When unstrained WO3 (P21/c) is measured, the band gap is 2.68 eV (bulk). When monoclinic tungstic oxide (space group #14) (+1.5% [010]/[001] shear strain) is calculated with HSE06, the theoretical VBM–CBM gap is 2.90 eV.

When Cl1 Cs1 O2 (space group #63) (+3% biaxial strain in (100), no Poisson relaxation) is calculated with r²SCAN0, the theoretical VBM–CBM gap is 5.32 eV.

We ran r²SCAN+rVV10 on Al1 Ga2 N2 Sb1 (space group #186) and found that its E$_f$ is -0.34 eV per atom.

When H4 Na2 Ni1 (space group #139) is calculated with PBEsol, the D(E) averaged from about 0.2 eV below to about 0.2 eV above E$_F$ is 0.142 states/eV per atom, the elastic stiffness c13 is 20.78 GPa, the elastic stiffness c33 is 42.08 GPa and the elastic stiffness c44 is 24.19 GPa.

When MgAs2O6 (space group P-421m) is calculated with PBEsol (remark: doubtful: two programs disagree under PBEsol), the E$_f$ is -1.55 eV per atom.

We ran rVV10 on C22H8S6 (space group P-1) (remark: doubtful) and found that its effective mass of electrons is 7.82 m₀.

We ran r²SCAN on Co3 Mg1 O12 V4 (space group #204) and found that its E$_f$ is -2.16 eV per atom.

We ran r²SCAN on ordered Cd$_{0.25}$Hg$_{0.75}$Te (space group #31) ((001) biaxial strain, ε = -1.5%) and found that its average volume per atom is 34.9 Å³ per atom.

We ran PBEsol on ordered Ge$_{0.5}$Si$_{2.5}$N$_4$ (space group #82) and found that its average volume per atom is 9.9 Å³ per atom.

When Ag2 S3 (space group #166) (under an applied pressure of 2.5 GPa) is calculated with r²SCAN+D3(BJ), the average volume per atom is 17.1 Å³ per atom.

We ran r²SCAN on Hg1 S2 Se2 Zn3 (space group #160) and found that its reciprocal of the direction-averaged inverse hole effective mass is 0.311 m₀.

We ran r²SCAN on Ru1 Ta1 (space group #63) (at the lattice parameters of TaCu) and found that its theoretical VBM–CBM gap is 0.00 eV.

When B1 Cl5 Ge1 H3 N1 Si1 (space group #11) is calculated with r²SCAN+rVV10, the effective mass of electrons is 2.38 m₀.

When As1 Li2 O4 Y1 (space group #10) is calculated with MACE-MPA-0 (machine-learned potential) (remark: without LO-TO splitting), the top zone-centre optical mode is 497 1/cm.

We ran PBEsol on double perovskite Sr$_2$YSbO$_6$ (under an applied pressure of 8 GPa) and found that its average volume per atom is 13.3 Å³ per atom.

We ran HSE06 on Li4CoN2 (space group Immm) and found that its average volume per atom is 12.6 Å³ per atom.

We ran PBEsol on ordered Hg$_{0.5}$Zn$_{0.5}$Se (space group #186) and found that its incompressibility is 56 GPa.

When Co3 Hf2 Mn1 (space group #166) is calculated with PBEsol, the incompressibility is 196 GPa.

We ran DD-RSH-CAM on C$_{20}$H$_{16}$Cl$_4$Cu$_4$As$_4$ (space group #2) and found that its theoretical VBM–CBM gap is 2.99 eV.

We ran LDA on VGe$_2$ (vanadium digermanide) (space group #139) and found that its D(E) averaged from about 0.2 eV below to about 0.2 eV above E$_F$ is 0.416 states/eV per atom and its Fermi velocity averaged over the Fermi surface is 4.904 10⁵ m/s.

When Ag2 Co5 Ir1 (space group #38) (uniaxial [001] strain of -1%) is calculated with r²SCAN, the average volume per atom is 13.1 Å³ per atom.

We ran r²SCAN on Ga2 Hg1 O2 Se2 (space group #1) and found that its calculated density is 6.262 g/cc, its mean distance to the closest neighbouring atom is 2.074 Å, its unit-cell parameter a is 5.083 Å, its b lattice parameter is 5.669 Å, its length of lattice vector c is 5.869 Å and its avg. NN distance at the O site (3 neighbors) is 2.035 Å.

Experiment gives HgS (P3121) a band gap of 2.0 eV (red form). We ran HSE06 on rock-salt HgS (space group Fm-3m) and found that its theoretical VBM–CBM gap is 0.00 eV.

We ran r²SCAN on Ca1 O7 Sr1 V2 (space group #5) (remark: doubtful) and found that its effective mass of electrons is 2.54 m₀.